Simulation summary

## B4C (Cm)
BEEF-vdW results
calculated minimum direct band gap: 3.26 eV
expt.: B4C (rhombohedral, R-3m): band gap 2.1 eV (298 K, listed as direct)

## danburite (CaSi2B2O8)
B3LYP results
calculated minimum direct band gap: 7.86 eV